## YMgGa in P-62m, r2SCAN structure
r2SCAN + spin-orbit coupling results
average Fermi velocity: 4.50 ×10⁵ m/s

## amorphous HfO2 on amorphous InGaZnO4, In atom (bonded to 4 O at 2.01 to 2.18 Å; 2.4 Å from the defect's centre; 1.5 Å into the amorphous InGaZnO4 from the interface) at an O vacancy with added F (charge +1; 2.6 Å into the amorphous InGaZnO4 from the interface) in a stack
r2SCAN ΔSCF on HSE06 geometries results
remark: atoms' shifts narrowly missed their lab check; one small model of the interface; includes a wider rearrangement of the stack
XPS binding-energy shift of In 3d from the same atom's defect-free value: 0.43 eV

## Ti_ads on free-standing monolayer penta-PdSe2
hybrid DFT (HSE06) results
ground-state charge for electron chemical potential at midgap: 0.00 e
most positive thermodynamically stable charge: 1 e
minimum stable charge state: -1 e

## monoclinic HfO2 in P21/c, Sn on Hf's site next to a vacancy of O, charge +2, on the O site with 3 Hf at 2.04 to 2.14 Å, atom: Sn with 6 O at 2.02 to 2.15 Å, part of the defect
PBEsol ΔSCF on r2SCAN geometries results
remark: such values missed their lab check, which had only other elements
Sn 3d XPS chemical shift vs. Sn on the Hf site (q = 0): 0.61 eV

## reaction Ta((CH3)3CN)(N(CH3)2)3(g) + 3 Al(CH3)3(g) → Al3Ta(s) + CH3C(CH2)CH3(g) + 3 CH3NCH2(g) + 5/4 C2H4(g) + HCN(g) + 3/2 H2(g) + 11/2 CH4(g)
RPBE//rev-vdW-DF2 results
remark: this method missed its lab check, putting depositions too far uphill
reaction energy without zero-point or thermal corrections: 2.39 eV
reaction free energy at 200 °C with each gas at 1 bar: -3.49 eV
reaction free energy at 300 °C with each gas at 1 bar: -4.58 eV
reaction free energy at 400 °C with each gas at 1 bar: -5.66 eV

## monoclinic ZrO2(-111) hydroxylated to 4.5 bridged OH groups/nm², surface O atom (bonded to 3 Zr, and to Zr of the adsorbate; 0.9 Å below the adsorbate-free surface's top heavy atom) beside the adsorbed product of the step O-Zr(C5H5)(NMe2)2* + O3 → O-Zr(NMe2)2(C5H5O3)* (earlier: ZrCp(NMe2)3 binds at O-H and loses NMe2 as HNMe2), coverage 0.75 per nm²
PBEsol ΔSCF on r2SCAN+rVV10 geometries results
remark: its lab check passed, but had no case like this; the product may have lower forms
O 1s core-electron binding energy (CEBE) from the adsorbate-free substrate's vacuum level on a scale anchored to one measured line: 534.82 eV
XPS chemical shift of O 1s from the substrate component: -0.01 eV

## dissociative electron ionisation of an isolated TiCl3(NCO) molecule giving neutral TiCl2(NCO), Cl⁺ and 2 outgoing electrons
ωB97M-V//ωB97X-D3(BJ) results
remark: not checked against measurements
thermochemical threshold Eth(0 K): 16.66 eV

## (1,3-cyclohexadiene)(methylcyclopentadienyl)iridium adsorbed on Ir(111), with a quarter layer of O in fcc hollows (2×2), coverage 0.98 per nm², intact
r2SCAN+rVV10 results
d_min(C_ads-Ir_surf): 2.11 Å
largest Δr(C–H) upon adsorption: 0.159 Å
largest Δr(Ir–C) upon adsorption: 0.108 Å
maximum change in C–C bond length upon adsorption: 0.054 Å